Calculated properties

Task: estimate the PW91 result for wurtzite indium nitride(11-20) surface (space group P63mc) (3.6 Å film).
Answer: CBM depth below vacuum 4.46 eV
As measured, InN (P63mc) has an electron affinity of 5.8 eV (approximate value).

Task: estimate the DFT (PBEsol) result for Zn2HgSeTe2 (space group Imm2).
Answer: volume per atom 28.2 Å³ per atom

Q: What does DFT (PBE) give for WNi4 (space group I4/m)?
A: The mean density of states in a window of roughly ±0.2 eV centred on EF is 0.907 states/eV per atom.

Q: What does DFT (PBEsol) give for neutral O_i in InGa2N3 (space group P-3m1) (24-atom cell)?
A: The maximum displacement of a host atom from its unrelaxed position is 0.691 Å.

Q: What does DFT (PBEsol) give for NbGeSb(100) surface (space group P4/nmm) (5.5 Å film)?
A: The mean density of states in a window of roughly ±0.2 eV centred on EF is 0.930 states/eV per atom.

Q: What does DFT (PBE) give for In3As2Sb (space group Cm)?
A: The cell parameter a is 23.27 Å, the lattice parameter b is 4.488 Å, the lattice parameter c is 7.767 Å and the angle β between the conventional lattice vectors a and c is 109.4 °.

Q: What does DFT (PBE) give for CoYC2(010) surface (space group Amm2) (9.0 Å film)?
A: The mean nearest-neighbor separation is 1.798 Å, the slab thickness between the outermost nuclei is 7.914 Å and the shortest interatomic distance is 1.336 Å.

Task: estimate the DFT (r2SCAN) result for a freestanding sheet of gallium selenide.
Answer: VBM depth below vacuum 6.13 eV

Task: estimate the DFT (PBE) result for ordered InP0.6As0.4(11-20) surface (space group R3m) (6.4 Å film).
Answer: surface formation energy 0.55 J m⁻²

Task: estimate the DFT (PBEsol) result for the (001) surface of Al2Cu (space group C2/m) (9.0 Å film).
Answer: vacuum work function 4.43 eV

Task: estimate the PBEsol+D3(BJ) result for the (11-20) surface of HgPbSTe (space group R3m) (9.6 Å film).
Answer: VBM depth below vacuum 4.97 eV

Task: estimate the DFT (PBEsol) result for ordered Cd0.2Hg0.8S(11-20) surface (space group R3m) (8.3 Å film).
Answer: surface formation energy 0.26 J m⁻²